Computed values

* Cu₂ZnIn₂Se₅ [Cm]: r²SCAN mean atomic volume 24.2 Å^3/atom
* monoclinic WO₃ [P2₁/c], +3% uniaxial strain along [010], other dimensions held: HSE06 lowest optical phonon frequency at Γ (imaginary shown as negative) 65.76 cm^-1
* CaZn3Se4 [P-43m]: GGA-PBEsol mean atomic volume 25.2 Å^3/atom
* KAlO₂ [P6₃/mmc]: LDA (remark: without LO-TO splitting) highest Γ-point phonon frequency 786 cm^-1
* ordered BCl₀.₅Br₂.₅ [Pm], at 4 GPa: M06 computed band gap 5.31 eV
* SrCaSn₂Te₄ [P2/m]: PET-OMat-S (machine-learned potential) modulus of rigidity (Hill average) 21.82 GPa, Hill-averaged Young's modulus 54.55 GPa, ν_VRH 0.250, longitudinal wave speed cL in a polycrystal 3.532 km s⁻¹, transverse sound velocity vt of the polycrystalline aggregate 2.039 km s⁻¹, Debye temperature from elastic wave velocities 206.8 K
* ordered Zn₀.₅Cd₀.₅As₂ [P2/m]: r²SCAN DOS within ~0.4 eV of EF 0.378 states/eV per atom, ω_max(Γ) of the simulation cell 197.8 cm^-1, energy relative to the composition-weighted average of CdAs₂ and ZnAs₂ in their P3̄m1 forms 13.59 meV atom⁻¹
* SnInBiSe [P3m1]: r2SCAN+D3(BJ) computed band gap 0.22 eV